DFT results

Formula, Space group, Case, Functional, Remark, ΔE_sub [eV]
Yb2CdS4, "I4_1/amd, no. 141", "substitutional Ag impurity at the Cd site, substitution level 1/4", vdW-DF2, -, 1.8
theta-MnN, I4/mmm, "V substituting for Mn, 1 in 16", r²SCAN, -, -0.8
TaCo3, "P6_3/mmc, no. 194", "substitutional Cu impurity at the Co site, substitution level 1/18", PBEsol, -, 0.4
CaWO4, "C2/c, no. 15", "substitutional Zr impurity at the Ca site, substitution level 1/4", HSE06, doubtful: it includes the strain energy of another functional's geometry, 2.0
Al3N2P, "I-4m2, no. 119", "substitutional Se impurity at the P site, substitution level 1/9", HSE06, -, 0.4
Sc2CoAl8, "P4/mmm, no. 123", "substitutional Nb impurity at the Sc site, substitution level 1/8", r²SCAN, -, 0.6
Ru6IrAg, "P4/mmm, no. 123", "substitutional Pd impurity at the Ag site, substitution level 1/4", r²SCAN, -, -1.4
SrMgPt2Zn, "I-4m2, no. 119", "substitutional La impurity at the Sr site, substitution level 1/5", MS-B86bl, doubtful: it includes the strain energy of another functional's geometry, -0.9
TaW3S3Se5, "P1, no. 1", "substitutional Bi impurity at the W site (next to 1 S and 5 Se), substitution level 1/6", r2SCAN+D3(BJ), -, 5.1
CdI2-type TiTe2, -, "substitutional Ta impurity at the Ti site, substitution level 1/9", r²SCAN, doubtful: it includes the strain energy of another functional's geometry, 1.3
Ba2Mg3Zn, R-3m, "Cu substituting for Mg, 1 in 12", HSE06, doubtful: it includes the strain energy of another functional's geometry, 0.5
Sr2ZnIn2, "C2/m, no. 12", "substitutional Ga impurity at the Zn site, substitution level 1/6", HSE06, doubtful: it includes the strain energy of another functional's geometry, -0.4